Computed values

## MnZnF4 (P21/c), (010) surface, 7.2 Å film
GGA-PBEsol results
remark: not the ground state
max. atomic spin moment m_s: 4.048 μB